DFT results

TASK predicts that Al₄B₃P₇ [Imm2] has a directional harmonic mean hole mass ⟨1/m_h*⟩⁻¹ of 0.319 mₑ.
r2SCAN+SOC gives ordered Sn₀.₂₅Ge₀.₁₂₅Si₀.₆₂₅ [Imm2] a V/N of 23.9 Å³ per atom.
r2SCAN+rVV10 predicts that Au₅In [P4/mmm] has a DOS near E_F (about ±0.2 eV) of 0.331 states/eV per atom.
PET-OMat-S (machine-learned potential) gives Y₃Cu₄As₄ [Immm] a V/N of 18.5 Å³ per atom.